Simulation summary

Crystal, Symmetry, Case, Theory, Remark, Result
the gas-phase dissociative ionization e⁻ + AlH(PH3) → AlH + PH3⁺ + 2 e⁻, -, -, ωB97M-V//ωB97X-D3(BJ), not checked against measurements, thermodynamic threshold (T = 0 K) 10.04 eV
bare Co(0001), -, "ordered monolayer of the sulfonic acid C8H18O3S (R-SO3H → RSO3* + ½ H2, R = octyl), 4.76 molecules per nm², 1 per cell", optB88-vdW on rev-vdW-DF2 geometries, this kind of calculation missed its lab check; such changes were mostly too negative; noisy by about 0.05 eV, change in work function after coating (Δφ) -0.76 eV
sublimation of solid SnCl2 to gaseous SnCl2, -, "chain structure, space group Pnma, 4 formula units per primitive cell", rev-vdW-DF2, this method missed its lab check on differences between like compounds; this functional's sublimation energies depend on the pseudopotentials, "ΔE_sub (static, no vibrations) 136.9 kJ mol⁻¹; enthalpy of sublimation at 298 K 132.3 kJ mol⁻¹"
first transition state in the aqueous cleavage of the Si-O bond of Si(OH)3-OAs(OH)2 (a cluster model of arsenic-doped oxide) by HF with H3O⁺, -, "3 further explicit waters, etchant at 1 mol/L, its parts already together, associative path; at this point: Si-F forms and H transfer", ωB97M-V/SMD//B3LYP-D4, -, Si(central)–O(leaving) Wiberg index 0.77; IAO atomic charge at the Si centre 1.91 e; q_IAO(leaving O) -0.96 e; Wiberg bond order (WBO) of the forming silicon–fluorine bond 0.14
"amorphous multicomponent oxide with In, Ga and Zn cations in a mole ratio of 2:1:1", -, "O atom (bonded to 2 In, 1 Ga and 1 Zn; 3.17 Å from the defect) at an O vacancy holding one H (charge -1; as H on metal; the missing O was bonded to 1 In, 1 Ga and 2 Zn; nearest metals In at 1.8 Å, Zn at 2.0 Å, Zn at 2.3 Å, Ga at 2.7 Å and Ga at 3.5 Å)", r²SCAN, "not checked against measurements; a learned potential made the glass; it may ionize in a larger cell; metals trap two of the electrons, and in HSE06 such forms are almost never as stable as charge +1; without the cell's charged background, about 0.2 eV higher per unit of positive charge; with the core hole its sign may differ", "initial-state O 1s binding energy relative to the average for oxygen in the defect-free film 0.43 eV; initial-state contribution to the O 1s binding energy shift, referenced to the same atom with no defect present 0.06 eV"
"amorphous multicomponent oxide with In, Ga and Zn cations in a mole ratio of 4:2:3", -, "In atom (with a share of the trapped electrons; neighbours O at 2.13, 2.13 and 2.26 Å; nearest metal In at 2.81 Å; 1.49 Å from the defect) at an O vacancy (charge 0; the missing O was bonded to 3 In; nearest metals In at 1.5 Å, In at 2.1 Å, In at 2.5 Å, Zn at 2.8 Å and Zn at 3.3 Å)", LAK ΔSCF on r2SCAN geometries, not checked against measurements; a learned potential made the glass, In 3d core-level binding energy shift relative to the In average in the defect-free film 0.01 eV
"Al0.75Sc0.25N (wurtzite), La content 16.7% of cation sites", -, "(0001) thin film under -3% biaxial strain, one quasirandom Al28Sc12La8N48 supercell, monodomain state", r2SCAN+rVV10, not checked against measurements, "piezoelectric tensor component e33 1.16 C m⁻²; piezoelectric tensor component e31 -0.83 C m⁻²; piezoelectric tensor component e15 -0.87 C m⁻²; clamped-film piezoelectric coefficient e31,f -1.33 C m⁻²"
α-quartz SiO2, -, "nearest-neighbor O_{i}–O_{i} pair, charge 0, C1 symmetry, local vibrational mode: the only one, mainly a stretch of O-O", r²SCAN, "its lab check passed, but had no case like this", harm. freq. 1614 cm⁻¹; harmonic vibrational wavenumber after ¹⁶O → ¹⁸O substitution of both defect O atoms 1522 cm⁻¹
monoclinic Ga1 In1 O4 Zn1, P2/m, "Os_{Ga} center, Ga and Zn ordered in rows, charge +3, spin 1, about Cs symmetry, nucleus: O with 1 Os at 1.80 Å, 1 Ga at 2.10 Å and 1 Zn at 2.19 Å, 1.8 Å from the atom with the most spin, mean of 2 alike", DD-PBE0 on HSE06 geometries, -, ¹⁷O Fermi contact term -7.40 MHz; ¹⁷O anisotropic HFCC A_aniso (A∥ = A_iso + 2A_aniso) -14.0 MHz; ¹⁷O nuclear quadrupole coupling e²Qq/h 6.44 MHz; site spin magnetisation (Voronoi-cell integration) 0.148 electrons
complex of one oxygen vacancy and 2 fluorine atoms near the a-HfO2/a-In3GaZn2O8 interface, -, "depth in a-HfO2 = 0.1 Å, relative to interface 1", r²SCAN, one site in one model; shallow levels aren't counted, stable charge state across the a-In3GaZn2O8 band gap 0.00 e
F-substituted O site in an a-SiO2 stack with TaN(001) electrodes on both sides and 4.0 more O per square nanometre, -, "2.5 Å from the outermost electrode layer at interface 1, site with 1 Si + 1 Ta nearest neighbours, areal density 8.0×10¹³ cm⁻²", HSE, one site in one model; only its sign was checked against measurements, shift of the metal/oxide barrier for electrons (positive toward higher effective work function) -0.34 eV
"loss of one F atom from adsorbed TiF4 to the surface, forming TiF3* and F*, on Si-terminated TiSi2 (C54) (111)", -, -, harmonic transition-state theory on r2SCAN+rVV10//rev-vdW-DF2, the same calculation in rev-vdW-DF2 missed its lab check on barriers; an earlier saddle may be higher, "log10 k_fwd (s⁻¹) at 200 °C 9.9; log10 k_fwd (s⁻¹) at 300 °C 10.1; log10 k_fwd (s⁻¹) at 400 °C 10.3; log10 of the reverse reaction rate per site in s⁻¹ at unit coverages and 300 °C 8.6; log10 γ at 300 °C, γ = reaction probability per gas-surface collision -2.6"